DFT results

According to hybrid DFT (HSE06), cobalt monoxide (F$\bar{4}$3m) (moments aligned ↑↑↓↓) has a maximum local spin moment of 2.340 Bohr magnetons. Measurements on CoO (rock salt, Fm-3m) find an ordered moment of 3.7 μB (for Co). According to hybrid DFT (HSE06), Fe7AlN2 (P4/mmm) has a maximum local spin moment of 3.049 Bohr magnetons. According to MACE-MPA-0 (machine-learned potential), Al$_{2}$Co$_{3}$NiPtTi$_{3}$ (Cm) (uniaxial strain ε = -1.2% along [010]) has a strain energy of 0.737 meV/atom and a σ$_{uniaxial}$ (tensile > 0) of -1.371 GPa. According to MACE-MPA-0 (machine-learned potential), Cu$_{2}$LaLuO$_{5}$ (Cm) (under uniaxial strain of +3.6% in the [010] direction, other dimensions fixed) has a strain energy of 12.51 meV/atom and a σ$_{uniaxial}$ (tensile > 0) of 8.174 GPa. According to mBEEF, Gd3In3Si (Imm2) (remark: doubtful: the average over energy may be far from the value at the Fermi level itself, and can even change the other way) has a density of states within about 0.2 eV of the Fermi energy of 0.462 states/eV per atom. At the hybrid DFT (HSE06) level, CuPt$_{5}$Si (P4/mmm) shows a K$_{0}$ of 227 GPa. At the r2SCAN+SOC level, Co$_{2}$MgSi (Fm$\bar{3}$m) shows a density of states within about 0.2 eV of the Fermi energy of 0.447 states/eV per atom. At the PET-OMAD-S (machine-learned potential) level, Nb3GaC2 (P63/mmc) shows a ΔH$_{f}$ of -0.62 eV/atom.